At the r2SCAN level, TiZr$_{2}$Pb$_{3}$O$_{9}$ in Amm2, #38 (ε$_{biax}$ = -3% in the (100) plane) (remark: doubtful) shows a hole mass (harmonic mean over directions) of 0.715 m_e.

At the PBE level, NbTaO$_{5}$ in P2$_{1}$/m, #11 (shear strain of +1.12% between the [010] and [100] directions) shows a hole mass (harmonic mean over directions) of 2.485 m_e, an energy relative to the unstrained cell of 0.307 meV/atom and a shear stress of 0.617 GPa.

According to r2SCAN, YScB2N4 in Cm (remark: doubtful) has a hole mass (harmonic mean over directions) of 1.248 m_e.

At the PBEsol level, TiZr$_{2}$HfO$_{8}$ in C2/m, #12 shows a hole mass (harmonic mean over directions) of 2.125 m_e.

At the LAK level, TaBaSbO$_{6}$ in F-43m, #216 (remark: doubtful) shows a hole mass (harmonic mean over directions) of 1.496 m_e.

According to PW91, TaLaBa$_{2}$O$_{6}$ in R-3, #148 (remark: doubtful) has a hole mass (harmonic mean over directions) of 2.111 m_e.

According to LDA, Sc$_{3}$GaZn$_{2}$O$_{8}$ in Cm, #8 has a hole mass (harmonic mean over directions) of 1.151 m_e.

According to PBEsol, Ti$_{3}$SnBa$_{2}$O$_{9}$ in P4/mmm, #123 has a hole mass (harmonic mean over directions) of 1.194 m_e.

At the r2SCAN level, BTiN$_{2}$Cl in I-4m2, #119 shows a hole mass (harmonic mean over directions) of 0.839 m_e.

According to GFN1-xTB (tight binding), MoWSe$_{4}$ in Pmmn, #59 (ε$_{biax}$ = -0.5% in the (010) plane) has a hole mass (harmonic mean over directions) of 1.121 m_e, an energy relative to the unstrained cell of 0.513 meV/atom and a mean in-plane stress, positive in tension of -0.865 GPa.

At the r2SCAN level, Zr3HfO8 in Pmm2 (remark: doubtful) shows a hole mass (harmonic mean over directions) of 1.598 m_e.

According to PBEsol, AlGaSe$_{3}$ in Cm, #8 has a hole mass (harmonic mean over directions) of 0.758 m_e.

According to PBE, tetragonal Ruddlesden-Popper Hf$_{2}$Sr$_{3}$O$_{7}$ has a hole mass (harmonic mean over directions) of 1.450 m_e.

At the PBEsol level, KRbH$_{4}$N$_{2}$ in Pm, #6 (under uniaxial strain of -1.5% in the [100] direction) shows a hole mass (harmonic mean over directions) of 1.423 m_e.

According to LAK, ScYN$_{2}$ in P4/mmm, #123 has a hole mass (harmonic mean over directions) of 0.383 m_e.

At the r2SCAN level, marcasite-type RuP$_{2}$ in Pnnm, #58 (under uniaxial strain of +1% in the [100] direction) shows a hole mass (harmonic mean over directions) of 0.267 m_e, an energy relative to the unstrained cell of 1.556 meV/atom and a uniaxial stress, positive in tension of 3.474 GPa.

According to PBEsol, Al$_{2}$AsSb in P-4m2, #115 has a hole mass (harmonic mean over directions) of 0.192 m_e, a shear modulus (Hill average) of 33.44 GPa, a Young's modulus (Hill average) of 85.04 GPa, an elastic constant C11 of 113.5 GPa and an elastic constant C12 of 26.34 GPa.

At the r²SCAN+rVV10 level, HfAl$_{2}$SnO$_{6}$ in P4/mmm, #123 (remark: doubtful) shows a hole mass (harmonic mean over directions) of 0.376 m_e.

According to r²SCAN+D3(BJ)-ATM, Sc2TaNbO8 in I-4 (-3% biaxial strain in the (001) plane, other dimensions held) has a hole mass (harmonic mean over directions) of 1.573 m_e.

At the PBE level, Al$_{2}$Zn$_{2}$O$_{5}$ in P6$_{3}$/mmc, #194 shows a hole mass (harmonic mean over directions) of 1.140 m_e.

According to r²SCAN+D3(BJ), Sn$_{5}$ZnO$_{6}$ in P4mm, #99 has a hole mass (harmonic mean over directions) of 1.192 m_e.

At the GLLB-SC level, an atomically thin sheet of SnSSe (+2.4% uniaxial strain along the shortest lattice vector) shows a hole mass (harmonic mean over directions) of 0.429 m_e.

According to vdW-DF-cx, Pb$_{3}$GeO$_{4}$ in Cm, #8 (at a pressure of 3 GPa) has a hole mass (harmonic mean over directions) of 0.520 m_e.

At the TASK level, SnGeO$_{2}$ in Cmc2$_{1}$, #36 shows a hole mass (harmonic mean over directions) of 0.928 m_e.